Simulation summary

Calculations on YAlCO (R-3m) (-0.8% uniaxial strain along [11-20]) with vdW-DF-C09 yield a hole effective mass mh* harmonically averaged over directions of 0.416 m_e.
With rev-vdW-DF2, we obtain for Sn2HfPbO6 (R3) a hole effective mass mh* harmonically averaged over directions of 0.557 m_e.
With GGA-PBEsol, we obtain for Mg2GeS4 (P-3m1) a hole effective mass mh* harmonically averaged over directions of 2.108 m_e, a Hill shear modulus of 26.43 GPa, a polycrystalline Young's modulus (Hill) of 68.31 GPa, an elastic modulus C11 of 79.09 GPa and an elastic modulus C12 of 39.40 GPa.
Calculations on Se2S (P1) with N12-SX (remark: doubtful) yield a hole effective mass mh* harmonically averaged over directions of 1.395 m_e.